First-principles data

Y2Sc2Ag3Hg5 (P1); GGA-PBEsol; mean distance from Hg to its 10 nearest neighbours: 3.050 Å